Simulation summary

- RhSn2 (I4/mcm, tetragonal), (110) facet, top layer Sn, then 2 Rh and, on the other side, top layer 2 Sn, then Sn: DFT (r2SCAN) average surface energy of the two slab faces 0.87 J/m2, directionally averaged mean tensile surface stress f 1.5 N/m
- Cu2HgSiS4 (Pmn21), (010) surface, ending in 2 S over 2 Cu: DFT (r2SCAN) isotropic part of the surface stress tensor (positive for tension) 0.0 N/m
- monoclinic HfO2 (P21/c), Ca on Hf's site next to Sr on Hf's site: hybrid DFT (HSE06) association energy (EF = Ev + Eg/2, > 0 is attractive) -0.78 eV, association energy (n-type limit, EF = Ec, > 0 is attractive) -0.78 eV
- K2Nd(NO3)5·2H2O (Fdd2, orthorhombic), (010) facet, top layer H (out of KOH), then H, O, KO (out of KOH), N, 2 O, O, O, O, O, N, NdNO, N, O, O, O, O, 2 O, N, KOH, H, O, O, H, KOH and N, from the bulk band edges: hybrid DFT (HSE06) (remark: 4f levels left out) EA 1.5 eV